DFT (PBE) run on Cs2RbGdI6 (cesium rubidium gadolinium iodide) [R3, No. 146] finished: mass density = 3.67 g/cc, formation energy with respect to competing phases = 14 meV atom⁻¹, E_coh = 2.90 eV per atom
r2SCAN meta-GGA run on Y2Zn3N4 (yttrium zinc nitride) [P3m1, No. 156] finished: mass density = 6.19 g/cc, E_coh = 4.45 eV per atom
r2SCAN+U run on MgV6O7 [R3m] finished: mass density = 5.26 g/cc, formation energy with respect to competing phases = 74 meV atom⁻¹
r2SCAN meta-GGA run on KBe2H5 (potassium beryllium hydride) [C2, No. 5] finished: mass density = 1.18 g/cc, formation energy with respect to competing phases = -7 meV atom⁻¹, E_coh = 2.76 eV per atom